{"formula": "4H-silicon carbide", "case": "substitutional Mn on the C site, 4H polytype, quasi-cubic (k) C site, charge +2, 3 unpaired electrons, Mn relaxed off the site, like an interstitial beside a vacancy", "xc": "PBEsol (partly with r2SCAN force constants) + T-matrix", "remark": "not checked against measurements; the defect's scattering is probably a little low; a weak resonance can come from the cell's size; leaves out scattering by the defect's spin or reorientation; from a small supercell, whose images affect the defect strongly", "resonance frequency for phonon scattering [THz]": 3.5}